Within HSE06 on r2SCAN geometries, a Ga atom (bonded to 4 O at 1.81 to 1.88 Å) in amorphous Ga2O3 (defect-free, quenched sample 6) (remark: such values missed their lab check; a learned potential made the glass) is found to have a quadrupole coupling C_Q of ⁷¹Ga of 14.1 MHz.
Within DFT (r2SCAN), a Ga atom (bonded to 4 O; 2.86 Å from the defect) at interstitial H (charge -1; as H on metal; nearest metals In at 1.8 Å, In at 2.2 Å, Ga at 2.7 Å, Zn at 2.8 Å and Ga at 2.9 Å) in In-Ga-Zn oxide (amorphous, 2:1:2 metal atomic ratio) (remark: such values missed their lab check; a learned potential made the glass; usually not the lowest form at this charge) is found to have a quadrupole coupling C_Q of ⁷¹Ga of 15.8 MHz and a field-gradient asymmetry η of 0.58.
Within DFT (r2SCAN), a Ga atom (bonded to 5 O at 1.87 to 2.14 Å) in amorphous gallium zinc oxide with an atomic Ga:Zn ratio of 5:1 (quenched sample no. 7, free of defects) (remark: such values missed their lab check; a learned potential made the glass) is found to have a quadrupole coupling C_Q of ⁷¹Ga of -10.1 MHz and a field-gradient asymmetry η of 0.31.
Within LAK on r2SCAN geometries, a Ga atom (neighbours O at 1.79, 1.83, 1.89 and 1.93 Å; nearest metal Zn at 3.16 Å; 2.5 Å from the defect) at interstitial H (charge +1; as a hydroxyl; nearest metals Ga at 2.5 Å, Zn at 2.6 Å, In at 3.0 Å, Zn at 3.0 Å and Zn at 3.1 Å) in In-Ga-Zn oxide (amorphous, 1:3:6 metal atomic ratio) (remark: such values missed their lab check; a learned potential made the glass) is found to have a quadrupole coupling C_Q of ⁷¹Ga of 17.2 MHz and a field-gradient asymmetry η of 0.60.
A Ga atom (bonded to 4 O; 3.85 Å from the defect) at interstitial H (charge -1; as a hydroxyl; nearest metals Zn at 2.4 Å, Zn at 2.5 Å, Ga at 2.6 Å, Zn at 2.7 Å and Ga at 2.9 Å) in amorphous Ga-Zn oxide (Ga:Zn = 1:1) was studied in LAK on r2SCAN geometries (remark: such values missed their lab check; a learned potential made the glass; metals trap two of the electrons), where its quadrupole coupling C_Q of ⁷¹Ga equals 14.0 MHz.
Within DFT (r2SCAN), a Ga atom (bonded to 4 O; 2.44 Å from the defect) at interstitial H (charge -1; as H on metal; nearest metals Ga at 1.6 Å, Ga at 2.3 Å, Ga at 2.4 Å, Ga at 2.8 Å and Ga at 3.0 Å) in amorphous indium gallium oxide with an atomic In:Ga ratio of 1:5 (remark: such values missed their lab check; a learned potential made the glass; usually not the lowest form at this charge) is found to have a quadrupole coupling C_Q of ⁷¹Ga of -16.5 MHz and a field-gradient asymmetry η of 0.21.
Within LAK on r2SCAN geometries, a Ga atom (bonded to 4 O; 3.90 Å from the defect) at interstitial H (charge -1; as H on metal; nearest metals In at 1.8 Å, In at 2.1 Å, In at 3.1 Å, Ga at 3.3 Å and Ga at 3.3 Å) in amorphous In-Ga oxide (In:Ga = 1:1) (remark: such values missed their lab check; a learned potential made the glass; usually not the lowest form at this charge; includes a lasting rearrangement of the glass) is found to have a quadrupole coupling C_Q of ⁷¹Ga of 16.3 MHz.
A Ga atom (bonded to 4 O; 3.84 Å from the defect) at an O vacancy holding one H (charge -1; as H on metal; the missing O was bonded to 4 Zn; nearest metals Zn at 1.8 Å, Zn at 1.9 Å, Zn at 2.1 Å, Zn at 2.1 Å and Ga at 3.5 Å) in In-Ga-Zn oxide (amorphous, 5:1:6 metal atomic ratio) was studied in DFT (r2SCAN) (remark: such values missed their lab check; a learned potential made the glass; it may ionize in a larger cell; metals trap two of the electrons, and in HSE06 such forms are almost never as stable as charge +1), where its quadrupole coupling C_Q of ⁷¹Ga equals 7.5 MHz and its field-gradient asymmetry η equals 0.54.
A Ga atom (bonded to 6 O; 3.66 Å from the defect) at an O vacancy holding two H (charge 0; as two H on metals; the missing O was bonded to 2 In and 2 Ga; nearest metals Ga at 2.0 Å, Ga at 2.0 Å, In at 2.6 Å, In at 2.6 Å and Ga at 3.5 Å) in amorphous indium gallium oxide with an atomic In:Ga ratio of 2:1 was studied in LAK on r2SCAN geometries (remark: such values missed their lab check; a learned potential made the glass; the sign means little, as η is near 1), where its quadrupole coupling C_Q of ⁷¹Ga equals 12.7 MHz.
A Ga atom (bonded to 4 O; to 5 O without the defect; 2.73 Å from the defect) at interstitial H (charge +1; as a hydroxyl; nearest metals Ga at 2.3 Å, Zn at 2.4 Å, Zn at 2.4 Å, Ga at 2.7 Å and Ga at 3.0 Å) in In-Ga-Zn oxide (amorphous, 1:4:1 metal atomic ratio) was studied in LAK on r2SCAN geometries (remark: such values missed their lab check; a learned potential made the glass), where its quadrupole coupling C_Q of ⁷¹Ga equals 26.9 MHz.
Within DFT (r2SCAN), a Ga atom (bonded to 4 O; 2.71 Å from the defect) at an O vacancy holding one H (charge +1; as H on metal; the missing O was bonded to 2 Ga and 1 Zn; nearest metals Ga at 1.8 Å, Zn at 2.1 Å, Ga at 2.7 Å, Ga at 3.6 Å and Ga at 3.6 Å) in amorphous gallium zinc oxide with an atomic Ga:Zn ratio of 2:1 (remark: such values missed their lab check; a learned potential made the glass) is found to have a quadrupole coupling C_Q of ⁷¹Ga of -13.4 MHz and a field-gradient asymmetry η of 0.86.
A Ga atom (bonded to 4 O; 3.20 Å from the defect) at an O vacancy holding one H (charge -1; as H on metal; the missing O was bonded to 2 In and 1 Ga; nearest metals In at 1.8 Å, In at 1.8 Å, Ga at 2.1 Å, In at 3.1 Å and Ga at 3.2 Å) in In-Ga-Zn oxide (amorphous, 4:2:3 metal atomic ratio) was studied in DFT (r2SCAN) (remark: such values missed their lab check; a learned potential made the glass; it may ionize in a larger cell; metals trap two of the electrons, and in HSE06 such forms are almost never as stable as charge +1), where its quadrupole coupling C_Q of ⁷¹Ga equals 16.3 MHz and its field-gradient asymmetry η equals 0.59.
A Ga atom (bonded to 4 O at 1.84 to 1.88 Å) (the higher in coupling of 2 such) in amorphous In-Ga-Zn oxide (In:Ga:Zn = 2:3:1) (defect-free, quenched sample 7) was studied in DFT (r2SCAN) (remark: such values missed their lab check; a learned potential made the glass), where its quadrupole coupling C_Q of ⁷¹Ga equals -13.4 MHz and its field-gradient asymmetry η equals 0.67.
Within DFT (r2SCAN), a Ga atom (bonded to 5 O at 1.86 to 2.00 Å) in amorphous In-Ga-Zn oxide (In:Ga:Zn = 1:3:2) (defect-free, quenched sample 6) (remark: such values missed their lab check; a learned potential made the glass) is found to have a quadrupole coupling C_Q of ⁷¹Ga of -12.6 MHz and a field-gradient asymmetry η of 0.29.
Within HSE06 on r2SCAN geometries, a Ga atom (bonded to 4 O at 1.84 to 1.87 Å) in amorphous gallium zinc oxide with an atomic Ga:Zn ratio of 1:2 (quenched sample no. 4, free of defects) (remark: such values missed their lab check; a learned potential made the glass) is found to have a quadrupole coupling C_Q of ⁷¹Ga of 10.3 MHz.
Within LAK on r2SCAN geometries, a Ga atom (bonded to 4 O; 2.89 Å from the defect) at interstitial H (charge -1; as H on metal; nearest metals Ga at 1.6 Å, Ga at 2.0 Å, Ga at 2.9 Å, Ga at 3.0 Å and In at 3.1 Å) in amorphous indium gallium oxide with an atomic In:Ga ratio of 1:2 (remark: such values missed their lab check; a learned potential made the glass; usually not the lowest form at this charge) is found to have a quadrupole coupling C_Q of ⁷¹Ga of 13.9 MHz.
Within DFT (r2SCAN), a Ga atom (bonded to 4 O at 1.83 to 1.87 Å) in amorphous indium gallium oxide with an atomic In:Ga ratio of 3:1 (quenched sample no. 5, free of defects) (remark: such values missed their lab check; a learned potential made the glass) is found to have a quadrupole coupling C_Q of ⁷¹Ga of 11.9 MHz and a field-gradient asymmetry η of 0.66.
Within HSE06 on r2SCAN geometries, a Ga atom (bonded to 5 O; 3.81 Å from the defect) at an O vacancy with one H 4.0 Å away (charge -1; as H on metal; the missing O was bonded to 2 In and 2 Zn; the metals nearest to the vacant site are Ga at 1.6 Å, In at 1.6 Å, Zn at 2.1 Å, Ga at 3.2 Å and Zn at 3.4 Å) in amorphous In-Ga-Zn oxide (In:Ga:Zn = 3:1:1) (remark: such values missed their lab check; a learned potential made the glass; it may ionize in a larger cell; metals trap two of the electrons, and in HSE06 such forms are almost never as stable as charge +1) is found to have a quadrupole coupling C_Q of ⁷¹Ga of 13.5 MHz.
A Ga atom (bonded to 4 O; 3.68 Å from the defect) at interstitial H (charge +1; as a hydroxyl; nearest metals In at 2.5 Å, In at 2.7 Å, In at 2.8 Å, Zn at 2.9 Å and Zn at 3.1 Å) in In-Ga-Zn oxide (amorphous, 2:1:3 metal atomic ratio) was studied in HSE06 on r2SCAN geometries (remark: such values missed their lab check; a learned potential made the glass; the sign means little, as η is near 1), where its quadrupole coupling C_Q of ⁷¹Ga equals 12.2 MHz.
Within LAK on r2SCAN geometries, a Ga atom (bonded to 5 O; 2.66 Å from the defect) at an O vacancy holding two H (charge +2; as one H on metal and a hydroxyl; the missing O was bonded to 2 In and 2 Ga; nearest metals Ga at 1.7 Å, In at 2.3 Å, In at 2.4 Å, Ga at 2.6 Å and In at 3.5 Å) in In-Ga-Zn oxide (amorphous, 3:2:1 metal atomic ratio) (remark: such values missed their lab check; a learned potential made the glass) is found to have a quadrupole coupling C_Q of ⁷¹Ga of -18.5 MHz.
Within DFT (r2SCAN), a Ga atom (bonded to 4 O at 1.80 to 1.92 Å) (the higher in coupling of 2 such) in In-Ga-Zn oxide (amorphous, 1:2:1 metal atomic ratio) (quenched sample no. 5, free of defects) (remark: such values missed their lab check; a learned potential made the glass) is found to have a quadrupole coupling C_Q of ⁷¹Ga of 22.5 MHz and a field-gradient asymmetry η of 0.81.
Within LAK on r2SCAN geometries, a Ga atom (bonded to 4 O; 3.23 Å from the defect) at interstitial H (charge -1; as a hydroxyl; nearest metals Zn at 2.3 Å, Zn at 2.4 Å, In at 3.0 Å, Ga at 3.0 Å and In at 3.0 Å) in amorphous InGaZnO4 quenched at 270 K/ps (remark: such values missed their lab check; a learned potential made the glass; metals trap two of the electrons, and in HSE06 such forms are almost never as stable as charge +1) is found to have a quadrupole coupling C_Q of ⁷¹Ga of -19.9 MHz.